Within GGA-PBEsol, BaB2PbO6 (R-3) (+2% biaxial strain in the (10-10) plane) is found to have a static k value of 13.5.
Within r²SCAN, Ba2GeS4 (Ama2) is found to have a static k value of 11.0.
Sc2Se3 (R-3) was studied in GGA-PBEsol (remark: doubtful), where its static k value equals 23.9.
Within GGA-PBEsol, Cs2MoO2S2 (C2/c) is found to have a static k value of 6.5.
Within GGA-PBEsol, ScBa2TaO6 (Amm2) (remark: doubtful: two programs disagree under PBEsol) is found to have a static k value of 59.7.
Within r²SCAN, NaLuO2 (P63/mmc) (+2% uniaxial strain along [1-100], other dimensions held) is found to have a static k value of 14.7.
Within r²SCAN, Ca2TaNbO7 (Cm) is found to have a static k value of 10.1.
SrGa4O7 (C2/c) was studied in r2SCAN+D3(BJ)-ATM, where its static k value equals 9.6.
Within GGA-PBEsol, Ra2AsI (R-3m) (remark: doubtful) is found to have a static k value of 13.7.
Sr2AgAuO4 (C2/m) was studied in r²SCAN, where its static k value equals 14.0.
Within SOGGA11, BaSiN2 (I-42d) (+1.6% biaxial strain in the (110) plane) is found to have a static k value of 34.5.
Within GGA-PBEsol, HgCdC4N4S4 (I-4) (+3% uniaxial strain along [100]) is found to have a static k value of 5.9.